* Ir(C2H4)2Cp adsorbed on Ir(111) precovered with 5.6 CO per nm², 1.61 nm² cell: rev-vdW-DF2 shortest bond from adsorbate C to surface Ir 2.27 Å, longest Ir-C bond length within the adsorbate 2.43 Å, longest C-C bond length within the adsorbate 1.48 Å